Simulation summary

- WMgO₄ (space group I4₁/a): HISS calculated band gap 5.23 eV; vs experiment: WMgO4 (wolframite, P2/c): band gap 4.06 eV (direct, optical absorption)
- ZnCN₂ (space group R3̄m): vdW-DF-cx calculated smallest direct gap 3.532 eV
- Pd₂SiGeS₈ (space group P1̄): r2SCAN+rVV10 (remark: doubtful: it includes the strain energy of another functional's geometry) enthalpy of mixing ΔH_mix from the C2/m end members PdSiS₄ and PdGeS₄ 1.663 meV atom⁻¹
- RhLiAg₂H₆ (space group P3̄m1): PBEsol volume per atom 11.7 Å3/atom
- NbW (space group Fd3̄m): HSE06 density of electronic states g(E) within roughly 0.2 eV on either side of the Fermi level 0.650 states/eV per atom, ⟨vF⟩ 7.308 10⁵ m/s
- Mg₂GeSiAs₄ (space group I4̄): LAK E_f -0.36 eV/atom
- Zn₂Ni₂NbTi (space group P3̄m1): PET-OMat-S (machine-learned potential) stiffness matrix element C44 42.30 GPa, νH 0.321, polycrystalline P-wave velocity 5.424 km s⁻¹, aggregate shear-wave velocity VS 2.787 km s⁻¹, Debye temperature from elastic constants 387.5 K
- NaLi2AlF6 (space group R-3): PBEsol volume per atom 10.6 Å3/atom
- ZrHfS₂Te₂ (space group P3m1): optB88-vdW calculated band gap 0.00 eV
- Sr₂TeF₂ (space group I4/mmm): r²SCAN (remark: doubtful) electron effective mass m* 0.50 m0
- AlGa₂In₃As₆ (space group Pmm2): r²SCAN hole effective mass mh* harmonically averaged over directions 0.109 m0
- Ta4Ge3P (space group C2): r²SCAN E_f -0.27 eV/atom
- NbTaZr₂Ge₂ (space group Immm), +3% biaxial strain parallel to (001), zero out-of-plane strain: HSE06 (remark: without LO-TO splitting) ω_max(Γ) 244 cm⁻¹
- Sr₄As₂ClBr (space group P2/m): r²SCAN lowest optical phonon frequency at Γ (imaginary shown as negative) 53.14 cm⁻¹
- BiMg₂Ca₄AsSb₂ (space group Pm): PBEsol bulk elastic modulus 39 GPa
- SnCo₂Ge₂ (space group P3̄m1): MS-B86bl E_f -0.07 eV/atom